{"compound": "cubic Cd₃BeSe₄ (cadmium beryllium selenide)", "space_group": "P-43m", "system": "N_Se center", "method": "r2SCAN+rVV10 with HSE06 band edges", "remark": "further charges may be stable", "unpaired electron count at charge 0": 1, "unpaired electron count at charge -1": 0.00}